First-principles data

According to rVV10, a nanosheet of PtTe2 (platinum ditelluride) (C2/m, #12) (number of layers: 3) has an average distance from each atom to its closest neighbor of 2.740 Å, an out-of-plane distance between the outermost atoms of 14.89 Å and an average spacing between neighboring layers of 6.007 Å.

According to r²SCAN, a substitutional Pd impurity at the Ir site in IrKCs2Br6 (Fm-3m, #225) (1 out of 4) has a total spin moment per cell of 1 μ_B and a maximum spin magnetic moment on a single atom of 0.555 μ_B.

According to rVV10, neutral antisite S on the Ti sublattice (next to 6 S) in Pt3Ti2S5Se5 (P3m1, #156) (45-atom host supercell) has an average DOS within approximately ±0.4 eV of the Fermi level of 0.310 states/eV per atom.

According to BEEF-vdW, the (100) facet of Ga3N2P (Imm2, #44) (10.2 Å slab) has a calculated band gap of 1.45 eV.

At the r2SCAN+rVV10 level, a substitutional vanadium impurity at the Ge site in orthorhombic germanium(II) sulfide (Pnma, #62) (1 out of 16) shows a total spin moment per cell of 3 μ_B and a maximum spin magnetic moment on a single atom of 2.461 μ_B.

According to PBEsol, a substitutional Br impurity at the Cl site in TiTl2FCl4 (P4/mmm, #123) (1 out of 16) has a substitution energy of 0.32 eV.

At the PBEsol level, a substitutional Ba impurity at the Cs site in Zn2Mg2CsAs3 (P-4m2, #115) (1 out of 4) shows a substitution energy of -0.40 eV.

According to r²SCAN, Nb substituting for Ta (4-fold site) in Ta5B2Ge (Fmmm) (1 in 20) has a lattice parameter a of 8.837 Å, a b-axis lattice constant of 8.840 Å, a lattice constant c of 11.61 Å, an average distance from the dopant site to its 4 nearest neighbors of 2.506 Å and a relative change in volume per atom of 0.048 %.

According to HSE06, Al11MgN8As4 (P3m1, #156) (far configuration) (remark: doubtful: it includes the strain energy of another functional's geometry) has a defect pairing energy (negative when pairing is favourable) of -0.062 eV.

At the revTPSS level, a substitutional Hg impurity at the Ag site in AgKF6 (R-3m, #166) (1 out of 4) shows a total spin moment per cell of 1.003 μ_B and a maximum spin magnetic moment on a single atom of 0.239 μ_B.

According to PET-OMAD-S (machine-learned potential), Sn2Hg2Ag3CuS4Se4 (P1, #1) has an E_f of -0.23 eV atom⁻¹.

According to MACE-MPA-0 (machine-learned potential), a neutral vacancy on the Nb sublattice in AuNbZr2 (P4/mmm, #123) (pure-element reservoirs, 32-atom supercell) has an E_form of 1.63 eV.

According to HSE06, SnInLaCa (F-43m, #216) has an average DOS within approximately ±0.4 eV of the Fermi level of 0.535 states/eV per atom.

According to r²SCAN, a substitutional Cr impurity at the Ti site (site 1 of 2) in NbTi2HfN4 (P4mm, #99) (1 out of 8) (remark: doubtful) has a total spin moment per cell of 1.734 μ_B.

At the HSE06 level, the (11-20) surface of HfTiPd4Al2 (P-6m2) (4.2 Å film) shows an average DOS within approximately ±0.2 eV of the Fermi level of 0.627 states/eV per atom.

At the PBEsol level, Ba2CuPd5O8 (P-4m2) shows a calculated band gap of 0.00 eV.